Computed values

Calculations on TlInTe$_5$ (thallium indium telluride) (space group I$\bar{4}$, #82) (I$\bar{4}$ chemical order, 33% hetero-pairs) with PBE0 (remark: doubtful: it includes the strain energy of another functional's geometry) yield an energy relative to the I-4 order with 100% unlike pairs of 0.538 meV/atom.